Simulation summary

AgCuF3 (space group Pnma) by r²SCAN+rVV10 => total magnetic moment per atom 0.00 Bohr magnetons per atom